When Ru(0001), with a quarter layer of O in hcp hollows (2×2), after adsorbing 15.9 Cl per nm² (1.01 nm² cell) is calculated with r2SCAN+rVV10 (remark: a rebuilt layer, which a real surface needn't reach; from a provisional projection), the mean ICOHP of the intact back bonds to O, Ru before the modification (lifted surface Ru bonded to 5 Cl of the added atoms) is -2.82 eV and the mean ICOHP of the intact back bonds to O, Ru after the modification (lifted surface Ru bonded to 5 Cl of the added atoms) is -2.80 eV.